Calculated properties

Task: estimate the ωB97M-V/SMD//B3LYP-D4 result for the second transition state in the aqueous cleavage of the Si-O bond of Si(CH2CH2CF3)(OH)2-OSiH3 (a cluster model of a low-k film or a silane's monolayer) by OH⁻ (3 further explicit waters, etchant at 1 mol/L, associative path; at this point: Si-O breaks).
Answer: Si-O Wiberg bond order (bond to the leaving group) 0.24, intrinsic atomic orbital charge on the central Si 1.79 e and intrinsic atomic orbital charge on the leaving O -1.06 e

Task: estimate the ωB97M-V/SMD//B3LYP-D4 result for the second transition state in the aqueous cleavage of the Si-O bond of Si(OH)3-OH by H3PO4 (1 further explicit water, etchant at 1 mol/L, associative path; at this point: H transfer).
Answer: Si-O Wiberg bond order (bond to the leaving group) 0.54, intrinsic atomic orbital charge on the central Si 1.90 e and intrinsic atomic orbital charge on the leaving O -0.74 e

Q: What does ωB97M-V/SMD//B3LYP-D4 give for the second transition state in the aqueous cleavage of the Si-O bond of SiF-O at a corner of the cube Si8O12, whose other corners bear H (a cluster model of SiO2) by OH⁻ (3 further explicit waters, etchant at 1 mol/L, associative path; at this point: Si-O breaks)?
A: The Si-O Wiberg bond order (bond to the leaving group) is 0.21, the intrinsic atomic orbital charge on the central Si is 1.95 e and the intrinsic atomic orbital charge on the leaving O is -1.02 e.

Q: What does ωB97M-V/SMD//B3LYP-D4 give for the second saddle point along the reaction coordinate for Si–O cleavage by HF₂⁻ in water (SiO₂ modeled as a SiF₃-OSi(OH)₃ cluster) (4 further explicit waters, etchant at 1 mol/L, associative path; at this point: Si-F forms and H transfer)?
A: The Si-O Wiberg bond order (bond to the leaving group) is 0.64, the intrinsic atomic orbital charge on the central Si is 2.02 e, the intrinsic atomic orbital charge on the leaving O is -1.04 e and the Si-F Wiberg bond order (forming bond) is 0.10.

Q: What does ωB97M-V/SMD//B3LYP-D4 give for the fourth intermediate in the aqueous cleavage of the Si-O bond of SiF3-OGa(OH)2(H2O) (a cluster model of a silicate of Ga) by F⁻ (3 further explicit waters, etchant at 1 mol/L, associative path; at this point: adduct)?
A: The Si-O Wiberg bond order (bond to the leaving group) is 0.41, the intrinsic atomic orbital charge on the central Si is 1.98 e and the intrinsic atomic orbital charge on the leaving O is -0.81 e.

Q: What does ωB97M-V/SMD//B3LYP-D4 give for the second intermediate in the aqueous cleavage of the Si-O bond of Si(OH)F2-OH by HF2⁻ with NH4⁺ (3 further explicit waters, etchant at 1 mol/L, its parts already together, associative path; at this point: adduct)?
A: The Si-O Wiberg bond order (bond to the leaving group) is 0.58, the intrinsic atomic orbital charge on the central Si is 2.03 e and the intrinsic atomic orbital charge on the leaving O is -0.75 e.

Task: estimate the ωB97M-V/SMD//B3LYP-D4 result for the first transition state in the aqueous cleavage of the Si-O bond of Si(C6H5)(OH)2-OSiH3 (a cluster model of a low-k film or a silane's monolayer) by HF (3 further explicit waters, etchant at 1 mol/L, associative path; at this point: Si-F forms).
Answer: Si-O Wiberg bond order (bond to the leaving group) 0.63, intrinsic atomic orbital charge on the central Si 1.81 e, intrinsic atomic orbital charge on the leaving O -1.03 e and Si-F Wiberg bond order (forming bond) 0.22

Q: What does ωB97M-V/SMD//B3LYP-D4 give for the fourth transition state in the aqueous cleavage of the Si-O bond of SiF-O at a corner of the prism Si6O9, on the edge between its two triangles, whose other corners bear H (a cluster model of SiO2) by water (3 further explicit waters, in pure water, associative path; at this point: Si-O breaks)?
A: The Si-O Wiberg bond order (bond to the leaving group) is 0.28, the intrinsic atomic orbital charge on the central Si is 1.94 e and the intrinsic atomic orbital charge on the leaving O is -0.86 e.

Q: What does ωB97M-V/SMD//B3LYP-D4 give for the fourth transition state in the aqueous cleavage of the Si-O bond of Si(C(CH3)3)(OH)2-OSiH3 (a cluster model of a low-k film or a silane's monolayer) by H3PO4 (3 further explicit waters, etchant at 1 mol/L, associative path; at this point: Si-O breaks)?
A: The Si-O Wiberg bond order (bond to the leaving group) is 0.22, the intrinsic atomic orbital charge on the central Si is 1.77 e and the intrinsic atomic orbital charge on the leaving O is -0.85 e.

Task: estimate the ωB97M-V/SMD//B3LYP-D4 result for intermediate, acid hydrolysis of Si-O in Si(OH)₃-OSi(OH)₃ by H₃O⁺ (aq), SiO₂ cluster model (6 further explicit waters, etchant at 1 mol/L, associative path; at this point: adduct).
Answer: Si-O Wiberg bond order (bond to the leaving group) 0.67, intrinsic atomic orbital charge on the central Si 1.89 e and intrinsic atomic orbital charge on the leaving O -1.02 e

Task: estimate the ωB97M-V/SMD//B3LYP-D4 result for the second intermediate in the aqueous cleavage of the Si-O bond of SiF2-O in the ring SiF2O(SiH2O)3 (a cluster model of SiO2) by H3PO4 (3 further explicit waters, etchant at 1 mol/L, associative path; at this point: adduct).
Answer: Si-O Wiberg bond order (bond to the leaving group) 0.40, intrinsic atomic orbital charge on the central Si 1.99 e and intrinsic atomic orbital charge on the leaving O -0.85 e

Q: What does ωB97M-V/SMD//B3LYP-D4 give for the third intermediate in the aqueous cleavage of the Si-O bond of SiF-O at a corner of the prism Si6O9, on the edge between its two triangles, whose other corners bear H (a cluster model of SiO2) by H3PO4 (3 further explicit waters, etchant at 1 mol/L, associative path; at this point: adduct)?
A: The Si-O Wiberg bond order (bond to the leaving group) is 0.41, the intrinsic atomic orbital charge on the central Si is 1.87 e and the intrinsic atomic orbital charge on the leaving O is -0.84 e.

Task: estimate the ωB97M-V/SMD//B3LYP-D4 result for the first transition state in the aqueous cleavage of the Si-O bond of Si(OH)3-OCH3 (a cluster model of deposited SiO2) by water (helped by H3PO4) (3 further explicit waters, etchant at 1 mol/L, associative path; at this point: Si-O forms and H transfer).
Answer: Si-O Wiberg bond order (bond to the leaving group) 0.49, intrinsic atomic orbital charge on the central Si 1.89 e, intrinsic atomic orbital charge on the leaving O -0.62 e and Si-O Wiberg bond order (forming bond) 0.30

Q: What does ωB97M-V/SMD//B3LYP-D4 give for the second intermediate in the aqueous cleavage of the Si-O bond of Si(OSiH3)2(CH3)-OSiH3 (a cluster model of a low-k organosilicate) by water (helped by F⁻) (3 further explicit waters, etchant at 1 mol/L, associative path; at this point: adduct)?
A: The Si-O Wiberg bond order (bond to the leaving group) is 0.40, the intrinsic atomic orbital charge on the central Si is 1.75 e and the intrinsic atomic orbital charge on the leaving O is -0.95 e.

Q: What does ωB97M-V/SMD//B3LYP-D4 give for the second transition state in the aqueous cleavage of the Si-O bond of SiF3-OSiH3 (a cluster model of SiO2) by water (4 further explicit waters, in pure water, associative path; at this point: H transfer)?
A: The Si-O Wiberg bond order (bond to the leaving group) is 0.67, the intrinsic atomic orbital charge on the central Si is 2.01 e and the intrinsic atomic orbital charge on the leaving O is -1.02 e.

Task: estimate the ωB97M-V/SMD//B3LYP-D4 result for intermediate 2 of the aqueous Si(OSiH₃)(OH)₂-OSiH₃ + H₃PO₄ reaction (Si-O bond breaking, cluster model of SiO₂) (1 further explicit water, etchant at 1 mol/L, associative path; at this point: adduct).
Answer: Si-O Wiberg bond order (bond to the leaving group) 0.38, intrinsic atomic orbital charge on the central Si 1.88 e and intrinsic atomic orbital charge on the leaving O -0.84 e

Task: estimate the ωB97M-V/SMD//B3LYP-D4 result for the third intermediate in the aqueous cleavage of the Si-O bond of Si(NH2)3-OSiH3 (a cluster model of silicon oxynitride) by two HF (3 further explicit waters, etchant at 1 mol/L, its parts already together, associative path; at this point: adduct).
Answer: Si-O Wiberg bond order (bond to the leaving group) 0.56, intrinsic atomic orbital charge on the central Si 1.83 e and intrinsic atomic orbital charge on the leaving O -1.02 e

Task: estimate the ωB97M-V/SMD//B3LYP-D4 result for the intermediate in the aqueous cleavage of the Si-O bond of Si(OH)3-OPO(OH)2 (a cluster model of phosphosilicate glass) by HO2⁻ (keeping its O-O bond) (3 further explicit waters, etchant at 1 mol/L, associative path; at this point: adduct).
Answer: Si-O Wiberg bond order (bond to the leaving group) 0.47, intrinsic atomic orbital charge on the central Si 1.86 e and intrinsic atomic orbital charge on the leaving O -0.99 e

Task: estimate the ωB97M-V/SMD//B3LYP-D4 result for the first transition state in the aqueous cleavage of the Si-O bond of Si(OH)3-OSi(NH2)3 (a cluster model of silicon oxynitride) by HF2⁻ (3 further explicit waters, etchant at 1 mol/L, associative path; at this point: Si-F forms).
Answer: Si-O Wiberg bond order (bond to the leaving group) 0.69, intrinsic atomic orbital charge on the central Si 1.92 e, intrinsic atomic orbital charge on the leaving O -1.01 e and Si-F Wiberg bond order (forming bond) 0.20

Q: What does ωB97M-V/SMD//B3LYP-D4 give for the third transition state in the aqueous cleavage of the Si-O bond of Si(CH2Cl)(CH3)2-OSiH3 (a cluster model of a silylated oxide or low-k film) by water (3 further explicit waters, in pure water, associative path; at this point: Si-O breaks and 2 H transfers)?
A: The Si-O Wiberg bond order (bond to the leaving group) is 0.31, the intrinsic atomic orbital charge on the central Si is 1.53 e and the intrinsic atomic orbital charge on the leaving O is -1.00 e.

Task: estimate the ωB97M-V/SMD//B3LYP-D4 result for the third intermediate in the aqueous cleavage of the Si-O bond of SiF3-OSiH3 (a cluster model of SiO2) by H3PO4 (6 further explicit waters, etchant at 1 mol/L, associative path; at this point: adduct).
Answer: Si-O Wiberg bond order (bond to the leaving group) 0.39, intrinsic atomic orbital charge on the central Si 1.94 e and intrinsic atomic orbital charge on the leaving O -0.84 e

Task: estimate the ωB97M-V/SMD//B3LYP-D4 result for the second transition state in the aqueous cleavage of the Si-O bond of SiF-O at a corner of the cube Si8O12, whose other corners bear H (a cluster model of SiO2) by HF (3 further explicit waters, etchant at 1 mol/L, associative path; at this point: H transfer).
Answer: Si-O Wiberg bond order (bond to the leaving group) 0.39, intrinsic atomic orbital charge on the central Si 1.99 e and intrinsic atomic orbital charge on the leaving O -0.89 e

Task: estimate the ωB97M-V/SMD//B3LYP-D4 result for the second intermediate in the aqueous cleavage of the Si-N bond of Si(NHSiH3)3-NH2 (a cluster model of silicon nitride) by HO2⁻ (keeping its O-O bond) (3 further explicit waters, etchant at 1 mol/L, associative path; at this point: adduct).
Answer: Si-O Wiberg bond order (new bond) 0.66

Q: What does ωB97M-V/SMD//B3LYP-D4 give for the second transition state in the aqueous cleavage of the Si-O bond of Si(OH)2F-OSiH3 (a cluster model of SiO2) by water (6 further explicit waters, in pure water, associative path; at this point: H transfer)?
A: The Si-O Wiberg bond order (bond to the leaving group) is 0.69, the intrinsic atomic orbital charge on the central Si is 1.92 e and the intrinsic atomic orbital charge on the leaving O is -1.02 e.